Computed values

Formula  Space group  Case  Method  Remark  Result
HI on 2×1-reconstructed Si0.5Ge0.5(100) with both atoms of each dimer capped by one H  -  molecularly adsorbed at 0.82 per nm²  r2SCAN+rVV10  one random arrangement of the alloy  shortest nonbonded distance from adsorbate H to surface H 1.82 Å; largest change in I-H bond length on adsorption 0.014 Å
aqueous [Co(C2H3O2)2(H2O)4] complex  -  octahedral, quartet, ligand bound by 2 carboxyl O; ligand, in any protonation state: acetate  ωB97M-V/SMD//B3LYP-D4 with 12 explicit outer waters  -  total intrinsic atomic orbital charge on the outer waters -0.04 e
polar o-phase (Pca21) HfO2 (011) film with 16 layers of metal ions and vacuum on both sides  -  bare slab, polar direction along c, face labels follow the polarization of the bulk-truncated structure  r2SCAN+rVV10  not checked against measurements; the film left that phase as it relaxed, and what it became depends on the search; the phase may yet survive in DFT; a lower form may have been missed  mean cation Bader charge in cation layer 1 (counted from the polarization's positive face) 2.61 e; mean cation Bader charge in cation layer 2 (counted from the polarization's positive face) 2.63 e; mean cation Bader charge in cation layer 3 (counted from the polarization's positive face) 2.64 e; mean cation Bader charge in cation layer 4 (counted from the polarization's positive face) 2.65 e; mean cation Bader charge in cation layer 5 (counted from the polarization's positive face) 2.65 e; mean cation Bader charge in cation layer 6 (counted from the polarization's positive face) 2.65 e
gaseous CHFBr2  -  name: dibromofluoromethane  binary-encounter-Bethe (BEB) theory on Hartree-Fock orbitals with an ωB97M-V threshold  not checked against measurements  peak total electron-impact ionization cross section 10.2 Å²; electron energy at the peak of the ionization cross section 73 eV
a-Si3N4 surface bearing 4.3 NH2 groups and 4.3 NH groups per nm²  -  reaction N-H* + Ru(tmm)(CO)3 → N-Ru(CO)3(tmm·H)* (Ru(tmm)(CO)3 = tricarbonyl(trimethylenemethane)ruthenium) at a full inhibitor layer of hexafluoroacetylacetone (enol) (bound by Hhfac + NH2* → C5HO2F6* + NH3; 1.7 per nm²), 1.16 nm² surface unit cell, gas-phase pressure of 10 Pa  transition-state theory on rev-vdW-DF2//r2SCAN+rVV10  not checked against measurements; from a constrained structure, not a true saddle; its edge-sharing tetrahedra may be unusually reactive; one patch of a glass that a learned potential made; the slab has a lower form; with estimated vibrations  log10 of the rate constant of the reaction from the adsorbed state in s⁻¹ (250 °C) -14.2
HfZrO4  Pc  tungsten substituting for hafnium, total magnetic moment 0 μB for q = +2 and 1 μB for q = +1  DD-r2SCAN  the host also self-traps holes; such barriers missed their lab check, and real ones can be far lower  classical capture barrier from the configuration-coordinate curves (hole capture at charge +1) 1.61 eV; Marcus capture barrier (hole capture at charge +1) 1.37 eV
NbAs  I41md  unsupported 1.77-nm-thick nanosheet with (001) faces, made, 12-atomic-layer asymmetric slab, ordered O adsorption on the Nb-terminated top side at 8.3 × 10¹⁴ atoms/cm², 300 K, conduction along the high-conductance in-plane <100> axis  PBEsol + non-self-consistent spin-orbit coupling on rescaled r2SCAN geometries  not checked against measurements  ballistic conductance per width (Fermi level shifted by -0.2 eV) 7.35 G₀/nm; ballistic conductance per width (Fermi level shifted by -0.1 eV) 6.81 G₀/nm; ballistic conductance per width (Fermi level shifted by +0.1 eV) 5.16 G₀/nm; ballistic conductance per width (Fermi level shifted by +0.2 eV) 5.54 G₀/nm
amorphous In-Ga-Zn-O (In:Ga:Zn = 1:3:6)  -  O atom (bonded to 2 Ga and 1 Zn at 1.79 to 2.08 Å), defect-free, melt-quenched sample 2  r2SCAN  such values missed their lab check; a learned potential made the glass  quadrupole coupling C_Q of ¹⁷O 5.11 MHz; field-gradient asymmetry η 0.57
aqueous cleavage of the Si-O bond of Si(OH)2-O in the ring Si(OH)2O(SiH2O)4 (a cluster model of SiO2) by HF with H3O⁺  -  associative mechanism, 3 additional explicit waters, preformed etchant complex at 1 mol/L  ωB97M-V/C-PCM//B3LYP-D4  this method missed its lab check  Gibbs energy of the third intermediate relative to the separated reactants (adduct, 25 °C) 34.9 kJ/mol; Gibbs energy of the fourth transition state relative to the separated reactants (Si-O breaks, 25 °C) 54.6 kJ/mol; Gibbs energy of the product complex relative to the separated reactants (25 °C) 10.2 kJ/mol
4H-SiC  -  hydrogen–hydrogen complex (H_i–H_i), total magnetic moment 1 μB for q = -1 and 0 μB for q = -2  r2SCAN  one charge is never the lowest (negative U); the pair isn't bound at some charges; this method missed its lab check  transition level above valence band (-1/-2) 1.18 eV; transition level below conduction band (-1/-2) 1.43 eV
bulk solid Mg(C5H5)2  -  molecular crystal, P21/c symmetry, primitive-cell Z = 2, hypothetical structure with the Fe analogue as template  r2SCAN+rVV10//rev-vdW-DF2  the same calculation in rev-vdW-DF2 missed its lab check on differences between like compounds; melting and decomposition are ignored; a very soft mode may overstate the entropy and pressure  log10 of the vapor pressure in Pa (0 °C) -1.0; log10 of the vapor pressure in Pa (25 °C) 0.3; log10 of the vapor pressure in Pa (50 °C) 1.3; log10 of the vapor pressure in Pa (100 °C) 3.1; sublimation temperature at a vapor pressure of 1 Torr 344 K
W adatom on a free-standing 1H-NbS2 monolayer containing a single top-layer S vacancy  -  adatom binding site reached from the lower side  rev-vdW-DF2  the same calculation in r2SCAN+rVV10 missed its lab check  height above the sheet's mid-plane -1.64 Å
antipolar o-HfO2 (Pbca) with 3.12% Ca cation substitution compensated by 1.56% vacancies on the O sublattice  -  in-plane cell vectors of the polar phase's (111) plane scaled by +3% biaxial strain, own orientation of lowest energy, one special quasi-random Hf31CaO63 cell  r2SCAN+rVV10  not checked against measurements  shortest edge of the pseudocubic cell 5.082 Å; middle edge of the pseudocubic cell 5.120 Å; longest edge of the pseudocubic cell 5.296 Å
wurtzite GaN  -  hydrogen–tin complex (H_i–Sn_Ga), defect charge 0, Cs point symmetry  RPBE at r2SCAN's lattice  -  bond length H-Sn (at the defect, 72-site cell, one k-point) 1.836 Å
reaction Ir(CH2CHCHCH2)Cp(g) + 18 HCOOH(g) → Ir(s) + 27 CO(g) + 29/2 H2(g) + 9 H2O(g)  -  -  r2SCAN+rVV10//rev-vdW-DF2  this method missed its lab check, putting depositions too far uphill  electronic reaction energy 29.69 eV; reaction free energy with each gas at 1 bar (200 °C) 3.93 eV; reaction free energy with each gas at 1 bar (300 °C) -0.52 eV; reaction free energy with each gas at 1 bar (400 °C) -4.98 eV
gas-phase dissociation SiH2(OMe)2 → SiH(OMe)2 + H  -  -  CCSD(T)//ωB97X-D3(BJ)  not checked against measurements  bond dissociation energy at 0 K 4.06 eV